First-principles data

Q: What does PBEsol+SOC give for UNi2Si2 [I4/mmm]?
A: The magnetic moment is 0.0 μ_B/atom.

Task: estimate the hybrid DFT (HSE06) result for AuCu3-type UPb3 [Pm-3m].
Answer: magnetic moment 0.0 μ_B/atom

Q: What does DFT-PBEsol give for UAu2 [Cmmm] (+3% biaxial strain in the (001) plane)?
A: The magnetic moment is 0.0 μ_B/atom.

Task: estimate the DFT-PBEsol result for CuAs2O6 [P-1].
Answer: magnetic moment 0.1 μ_B/atom

Q: What does MS1 give for MnAs2O6 [P-31m] (spins up-up-down)?
A: The magnetic moment is 0.2 μ_B/atom.

Task: estimate the PBEsol+SOC result for TaMoCo [I4mm].
Answer: magnetic moment 0.4 μ_B/atom

Q: What does hybrid DFT (HSE06) give for Tl2RuCl2Br4 [C2/m] (-2.25% biaxial strain in the (010) plane)?
A: The magnetic moment is 0.2 μ_B/atom.

Q: What does DFT (r2SCAN) give for Fe2As2O7 [C2/m]?
A: The magnetic moment is 0.0 μ_B/atom.

Q: What does DFT (LDA) give for Cu5Co7 [P3m1]?
A: The magnetic moment is 0.9 μ_B/atom.

Task: estimate the mBEEF result for K2VBr6 [Fm-3m] (spins alternating (111) planes).
Answer: magnetic moment 0.0 μ_B/atom

Task: estimate the PBEsol+SOC result for Ru4CoAu4 [I4/mmm].
Answer: magnetic moment 0.4 μ_B/atom

Q: What does OFR2 give for Fe5PtPdNi [Amm2]?
A: The magnetic moment is 1.9 μ_B/atom.

Task: estimate the SOGGA result for CrPd2 [Cmcm] (remark: not the ground state).
Answer: magnetic moment 1.1 μ_B/atom

Task: estimate the AM05 result for WNi7 [Fm-3m].
Answer: magnetic moment 0.0 μ_B/atom

Q: What does DFT-PBEsol give for CoRu2Pd3 [R32]?
A: The magnetic moment is 0.4 μ_B/atom.

Task: estimate the MS-PBEl result for Ba3Cr2O8 [R-3m].
Answer: magnetic moment 0.2 μ_B/atom